{"compound": "Mg2Cd2Se3S", "space_group": "Cm", "method": "DFT-PBEsol", "cell volume per atom [A^3/atom]": 26.2}
{"compound": "Ga4PAs2Sb", "space_group": "P-42m", "method": "DFT-PBEsol", "cell volume per atom [A^3/atom]": 23.4}